Computed values

HSE06 run on Ga2S2Te (No. 109) finished: a-axis length = 7.149 Å, unit-cell parameter c = 10.27 Å, ρ_calc = 4.192 g/cm^3, ⟨dNN⟩ = 2.351 Å, smallest first-neighbour distance of gallium = 2.298 Å, maximum first-shell bond length around gallium = 2.560 Å